[DFT-HSE06] AlSb (aluminium antimonide), Cu(Al) defect (remark: spin-orbit coupling matters here, and is left out; less sure for a partly filled d or f shell; this method missed its lab check): trap level Et − Ev (−/2−) = 0.64 eV, trap depth Ec − Et (−/2−) = 1.11 eV
[rev-vdW-DF2] SiClF3 adsorbed on Co/Si-terminated CoSi2(110) (remark: this method missed its lab check on binding energies): Gibbs adsorption energy within the harmonic approximation at 200 °C and 10 Pa = 0.87 eV, Gibbs adsorption energy within the harmonic approximation at 300 °C and 10 Pa = 1.10 eV, Gibbs adsorption energy within the harmonic approximation at 400 °C and 10 Pa = 1.32 eV
[CCSD(T)//ωB97X-D3(BJ)] protonolysis reaction BCl3(g) + CH3SH(g) → BCl2SCH3(g) + HCl(g) (remark: the same calculation in ωB97M-V missed its lab check on activation energies): enthalpic barrier at 298 K from infinitely separated reactants along the singlet reaction path = 69.2 kJ/mol
[B2GP-PLYP-D3(BJ)//ωB97X-D3(BJ)] gas-phase dissociative electron attachment e⁻ + TeCl(NEt2) → Te(NEt2)⁻ + Cl (remark: not checked against measurements): thermochemical threshold at 0 K = 1.08 eV
[DFT-r2SCAN] IrSi (iridium monosilicide) (#62), Cd(i) defect (remark: not checked against measurements; it pushes an atom of Ir off its site): heat of solution of Cd from bulk cadmium = 3.51 eV
[DFT-r2SCAN] Co (cobalt metal) (#225), Mn_Co + H_i defect complex, 108-site supercell, 1.84 Å apart, sharing 4 host neighbours, H beside 5 Co (remark: not checked against measurements; r2SCAN overstates cobalt's moment): E_bind (> 0 attractive, < 0 repulsive) = 0.095 eV
[r2SCAN ΔSCF] GaAs (gallium monoarsenide), Si(As)–Si(As) pair, charge 0, atom: As with 4 Ga at 2.43 to 2.47 Å, 4.0 Å from the defect (remark: such values missed their lab check; the ground state's spin is unsure; one k-point can split like atoms by about 0.3 eV): initial-state contribution to the As 3d core-level shift relative to the perfect crystal = -0.18 eV
[r2SCAN+rVV10 on rescaled rev-vdW-DF2 geometries] Rh-doped W(100) (one substitutional dopant, site 1.5 Å below the surface) (remark: the same calculation in rev-vdW-DF2 missed its lab check on pure metals): substitutional formation energy E_form (Rh supplied by solid rhodium, W removed to solid tungsten) = 1.10 eV, ΔE_seg (this site minus the equivalent site at 4.6 Å depth) = 0.30 eV
[HSE06 on r2SCAN geometries] amorphous phase of In-Ga-Zn-O with 1:4:1 cation stoichiometry, Zn atom (neighbours O at 1.99, 2.07, 2.11 and 2.49 Å; H at 1.72 Å; nearest metal Ga at 2.93 Å; 1.72 Å from the defect) at an O vacancy holding two H (charge +2; as one H on metal and a hydroxyl; the missing O was bonded to 1 In, 1 Ga and 1 Zn; nearest metals Ga at 2.1 Å, Zn at 2.2 Å, In at 2.7 Å, Ga at 2.8 Å and Zn at 3.1 Å) (remark: such values missed their lab check; a learned potential made the glass): ⁶⁷Zn quadrupole coupling constant (C_Q) = 21.4 MHz, asymmetry parameter η of the electric field gradient tensor = 0.79
[HISS] corundum (aluminum(III) oxide), As(Al) defect, net spin 1 μB at charge -3 and 0 μB at charge -4, in a metastable form at charge -3 (remark: one charge is never the lowest (negative U); an unsure charge correction; the carrier changes its orbital on the way; such barriers missed their lab check, and real ones can be far lower): classical electron-capture energy barrier from the crossing of the configuration-coordinate curves, initial charge -3 = 0.00 eV, activation barrier for capture of an electron at charge -3, Marcus model = 0.01 eV
[rev-vdW-DF2] BH2OC(CF3)(CHC(CF3)(O))(ads) → BHOC(CF3)(CHC(CF3)(O))(ads) + H(ads) on Cu(111) (remark: this method missed its lab check; a lower, chelated state may have been missed): barrier height from the adsorbed reactant to the transition state = 0.44 eV
[DFT-r2SCAN] near-interface Ga dangling bond (three N neighbours) with an extra F, Si3N4 on polar-face Al0.25Ga0.75N, 0.6 Å into the Al0.25Ga0.75N from interface 1, the metal face, (0001), of Al0.25Ga0.75N against Si3N4 (remark: one site in one model; the defect moves or rebonds away from this site; the site was built around H, so may be tight; a lower structure may be missing; the passivant also bonds to other atoms; not checked against measurements): energy released on binding a free F atom with the Fermi level at the bottom of the Al0.25Ga0.75N conduction band = 5.28 eV
[PBE0-D3(BJ)//ωB97X-D3(BJ)] insertion reaction GeH4 + SiHCl → GeH3SiH2Cl in the gas phase (remark: the same calculation in ωB97M-V missed its lab check on activation energies; a lower saddle may exist): enthalpic barrier at 298 K from infinitely separated reactants along the singlet reaction path = -13.4 kJ/mol
[ωB97X-D3(BJ)] product complex of the gas-phase protolysis Ir(acac)(CO)2 + (CH3)3CNH2 → Ir((CH3)3CNH)(CO)2 + Hacac, singlet; Hacac: acetylacetone (enol), acac: acetylacetonate: H-O internuclear distance for the bond formed in going from reactants to products = 1.02 Å, Mayer bond order for the hydrogen–oxygen bond established in the course of the reaction = 0.70
[harmonic transition-state theory on rev-vdW-DF2] dissociation of adsorbed HF into adsorbed F and H on the Si-terminated (112) surface of tetragonal WSi2 precovered with 16.9 F per nm², 1.24 nm² cell (remark: this method missed its lab check on clean surfaces' barriers; the layer has a lower arrangement that the search missed; the surface itself rearranges; may include a further rebuilding of the surface): common logarithm of the reaction probability per surface collision from the gas phase at 300 °C, layer blocking not included = -8.0
[LAK with a full core hole on r2SCAN geometries] amorphous In-Ga oxide (In:Ga = 1:2), O atom (neighbours Ga at 1.82 Å (which has 4 O), Ga at 1.84 Å (4 O); 3.78 Å from the defect) at an O vacancy (charge 0; the missing O was bonded to 2 In and 1 Ga; nearest metals In at 1.6 Å, Ga at 1.8 Å, In at 2.7 Å, Ga at 3.0 Å and Ga at 3.3 Å) (remark: such values missed their lab check; a learned potential made the glass): defect-induced shift of the same atom's O K-edge onset = -0.31 eV, change in oxygen K-edge X-ray absorption centroid energy from that of the same atom without the defect = -0.20 eV
[ωB97X-D3(BJ)] the gas-phase protolysis Ir(acac)(cod) + HN(CH3)2 → Ir(N(CH3)2)(cod) + Hacac, Hacac: acetylacetone (enol), acac: acetylacetonate, cod: 1,5-cyclooctadiene: r(Ir–O) of the reacting bond in the first reactant = 2.06 Å, first-reactant Mayer bond order for the Ir–O bond that undergoes reaction = 0.87, atomic charge of Ir in the first reactant from Hirshfeld population analysis = 0.20 e, H–N interatomic distance for the bond undergoing reaction in the second reactant = 1.01 Å, Mayer's bond order for the reacting hydrogen-nitrogen bond in the second-listed reactant = 0.98
[r2SCAN+rVV10] bare Ni(111), O atom (in ClMoO2; bonded to Mo, and to Ni of the surface) of reacted MoO2Cl2 (split into ClMoO2 (on Ni) and Cl (on Ni)), coverage 1.20 per nm² (remark: other products may be lower): r(O-Mo) = 1.75 Å, bond length between adsorbate O and surface Ni = 1.99 Å, vertical distance above the highest heavy atom of the adsorbate-free surface = 2.1 Å
[RPBE//rev-vdW-DF2] H atom transfer from adsorbed CH3NCH2 to the Al-terminated NiAl(100) surface, leaving CH3NCH* (remark: not checked against measurements): ΔrE for separately adsorbed species = -0.24 eV
[DFT-r2SCAN] ordered In0.25Al0.75As (#215), Ge(Al) defect, an ordered alloy (remark: this charge state isn't settled): Bader charge of the Ge atom in charge state +1 = 0.57 e, Bader charge of the Ge atom in charge state -1 = 0.45 e
[binary-encounter-Bethe (BEB) theory on G0W0 levels//ωB97X-D3(BJ)] gaseous SiH2(iPr), name: dihydrido(isopropyl)silicon (remark: this method missed its lab check): peak total electron-impact ionisation cross-section = 13.4 Å²
[DFT-HSE06] wurtzite GaN (P63mc), Li on Ga's site next to Sn on Ga's site, in its lowest form at each charge (remark: not checked against measurements): change in defect formation energy at -1.5% volumetric strain under hydrostatic deformation, charge state 0 = 145 meV, change in defect formation energy at +1.5% volumetric strain under hydrostatic deformation, charge state 0 = -150 meV, change in defect formation energy at -2% biaxial strain in the (001) plane for charge state 0 = 287 meV, change in defect formation energy at +2% biaxial strain in the (001) plane for charge state 0 = -367 meV, change in defect formation energy at -1% strain under uniaxial stress along [100] for charge state 0, most favorable orientation = 40 meV, change in defect formation energy at +1% strain under uniaxial stress along [100] for charge state 0, most favorable orientation = -76 meV
[r2SCAN-D4/SMD//B3LYP-D4] Si–N bond cleavage in Si(CH3)2(NH2)-NHSiH3 (SiCN cluster model) by HF with HCl in aqueous solution, 3 further explicit waters, etchant at 1 mol/L, its parts already together, associative path (remark: this method missed its lab check; the vibrations don't confirm a saddle): free energy at 25 °C of the third activated complex (cleavage of the Si-N bond) with the separated reactants taken as zero = -52.1 kJ/mol
[RPBE on rescaled r2SCAN geometries] IrO2 (iridium(IV) oxide) (#136), N(i) defect, most stable site, N takes a site of O and pushes that atom out, N next to 1 O, host O displaced off the lattice sites, N taken from N2 gas (remark: not checked against measurements): E_sol (no ZPE) = 4.18 eV, ZPE-corrected solution energy (ZPE from r2SCAN) = 4.24 eV